Compound, System, Method, Result
neutral Sc atom interacting with a neutral Ta atom in vacuum, "for the lowest state found, signed by the polarity of the tantalum end", scalar-relativistic r²SCAN, electric dipole moment at an internuclear distance of 2.2 Å -2.94 D
an isolated pair of neutral Ge and Ru atoms, "lowest electronic state found, positive if the Ru end is positive", scalar-relativistic r²SCAN, electric dipole moment at an internuclear distance of 0.3 Å -2.83 D; electric dipole moment at an internuclear distance of 0.35 Å 0.62 D; electric dipole moment at an internuclear distance of 0.4 Å 0.48 D; electric dipole moment at an internuclear distance of 0.45 Å 0.71 D; electric dipole moment at an internuclear distance of 0.5 Å -0.82 D; electric dipole moment at an internuclear distance of 0.6 Å -1.85 D
gaseous InHMe, name: hydrido(methyl)indium, ωB97M-V without VV10//ωB97X-D3(BJ), magnitude of the dipole moment 0.66 D
gaseous Mo(EtCp)2H2, name: bis(ethylcyclopentadienyl)dihydridomolybdenum, ωB97M-V without VV10//ωB97X-D3(BJ), magnitude of the dipole moment 1.05 D
gaseous Sb(OH)3, name: trihydroxoantimony, ωB97M-V without VV10//ωB97X-D3(BJ), magnitude of the dipole moment 1.73 D
gaseous Cl2, name: chlorine, ωB97M-V without VV10//ωB97X-D3(BJ), magnitude of the dipole moment 0.00 D; rotationally averaged electronic polarisability in the static limit 4.62 Å^3
gaseous Ti(C11H23N2)2Cl2 (C11H23N2 has SMILES CCCCC(=NC(C)C)[N-]C(C)C), "from the crystal with space group Pccn, 4 formula units per primitive cell", rev-vdW-DF2, net dipole moment 6.01 D; average titanium–chlorine bond length 2.288 Å; average titanium–nitrogen bond length 2.102 Å
gaseous CH2Ph, name: benzyl radical, ωB97M-V without VV10//ωB97X-D3(BJ), magnitude of the dipole moment 0.11 D
neutral V atom interacting with a neutral Hf atom in vacuum, "for the lowest state found, signed by the polarity of the hafnium end", scalar-relativistic r²SCAN, electric dipole moment at an internuclear distance of 1.3 Å -0.38 D; electric dipole moment at an internuclear distance of 1.4 Å -0.23 D; electric dipole moment at an internuclear distance of 1.5 Å -1.39 D; electric dipole moment at an internuclear distance of 1.6 Å -1.30 D; electric dipole moment at an internuclear distance of 1.8 Å -1.12 D; electric dipole moment at an internuclear distance of 2 Å -1.09 D
gaseous TaO, name: tantalum monoxide, ωB97M-V without VV10//ωB97X-D3(BJ), magnitude of the dipole moment 3.01 D
neutral P atom interacting with a neutral Hg atom in vacuum, "for the lowest state found, signed by the polarity of the mercury end", scalar-relativistic r²SCAN, electric dipole moment at an internuclear distance of 1.2 Å 0.88 D; electric dipole moment at an internuclear distance of 1.3 Å 1.17 D; electric dipole moment at an internuclear distance of 1.4 Å 1.44 D; electric dipole moment at an internuclear distance of 1.5 Å 1.71 D; electric dipole moment at an internuclear distance of 1.6 Å 1.97 D; electric dipole moment at an internuclear distance of 1.8 Å 2.42 D
gaseous P(vinyl)Cl2, -, PBE0-D3(BJ), magnitude of the dipole moment 2.48 D; HOMO level -7.63 eV; theoretical HOMO-LUMO separation 6.07 eV; zero-point vibrational correction 121.7 kJ/mol; standard molar entropy at 298 K 342 J/(mol K); harmonic wavenumber of the most intense infrared absorption 489 1/cm
neutral N atom interacting with a neutral I atom in vacuum, "for the lowest state found, signed by the polarity of the iodine end", scalar-relativistic r²SCAN, electric dipole moment at an internuclear distance of 1.1 Å 1.17 D; electric dipole moment at an internuclear distance of 1.2 Å 1.76 D; electric dipole moment at an internuclear distance of 1.3 Å 2.16 D; electric dipole moment at an internuclear distance of 1.4 Å 2.38 D; electric dipole moment at an internuclear distance of 1.5 Å 2.47 D; electric dipole moment at an internuclear distance of 1.6 Å 2.44 D
neutral N atom interacting with a neutral Kr atom in vacuum, "for the lowest state found, signed by the polarity of the krypton end", scalar-relativistic r²SCAN, electric dipole moment at an internuclear distance of 0.9 Å 0.37 D; electric dipole moment at an internuclear distance of 1 Å 1.16 D; electric dipole moment at an internuclear distance of 1.1 Å 1.89 D; electric dipole moment at an internuclear distance of 1.2 Å 2.48 D; electric dipole moment at an internuclear distance of 1.3 Å 2.91 D; electric dipole moment at an internuclear distance of 1.4 Å 3.19 D
gaseous AlH(PH3), name: hydrido(phosphine)aluminium, ωB97M-V without VV10//ωB97X-D3(BJ), magnitude of the dipole moment 2.71 D
neutral Al atom interacting with a neutral Se atom in vacuum, "for the lowest state found, signed by the polarity of the selenium end", scalar-relativistic r²SCAN, electric dipole moment at an internuclear distance of 2 Å -3.12 D
an isolated pair of neutral B and Cl atoms, "lowest electronic state found, positive if the Cl end is positive", scalar-relativistic r²SCAN, electric dipole moment at an internuclear distance of 0.07 Å 2.80 D; electric dipole moment at an internuclear distance of 0.1 Å 3.31 D; electric dipole moment at an internuclear distance of 0.125 Å 3.27 D; electric dipole moment at an internuclear distance of 0.15 Å 3.28 D; electric dipole moment at an internuclear distance of 0.2 Å -4.07 D; electric dipole moment at an internuclear distance of 0.25 Å -3.79 D
gaseous AlH2F, -, ωB97X-D3(BJ), permanent electric dipole moment (μ) 1.37 D
gaseous ZnCl, -, PBE0-D3(BJ), magnitude of the dipole moment 2.68 D; HOMO level -6.67 eV; theoretical HOMO-LUMO separation 3.07 eV; zero-point vibrational correction 2.2 kJ/mol; standard molar entropy at 298 K 244 J/(mol K); harmonic wavenumber of the most intense infrared absorption 376 1/cm
gaseous guan, "name: the neutral radical of the N,N'-diisopropyl-2-dimethylamidoguanidinato ligand", ωB97M-V without VV10//ωB97X-D3(BJ), magnitude of the dipole moment 1.49 D
gaseous BH3(OMe2), name: (dimethyl ether)trihydridoboron, ωB97M-V without VV10//ωB97X-D3(BJ), magnitude of the dipole moment 4.70 D
neutral Ar atom interacting with a neutral W atom in vacuum, "for the lowest state found, signed by the polarity of the tungsten end", scalar-relativistic r²SCAN, electric dipole moment at an internuclear distance of 0.3 Å -2.16 D; electric dipole moment at an internuclear distance of 0.35 Å -2.19 D; electric dipole moment at an internuclear distance of 0.4 Å -2.85 D; electric dipole moment at an internuclear distance of 0.45 Å -2.73 D; electric dipole moment at an internuclear distance of 0.5 Å -2.72 D; electric dipole moment at an internuclear distance of 0.6 Å -2.38 D
gaseous CuCl(OH2), -, PBE0-D3(BJ), magnitude of the dipole moment 8.18 D; HOMO level -6.77 eV; theoretical HOMO-LUMO separation 5.08 eV; zero-point vibrational correction 68.6 kJ/mol; standard molar entropy at 298 K 302 J/(mol K); harmonic wavenumber of the most intense infrared absorption 431 1/cm
gaseous SnCl4(py), name: tetrachloro(pyridine)tin, ωB97M-V without VV10//ωB97X-D3(BJ), magnitude of the dipole moment 8.63 D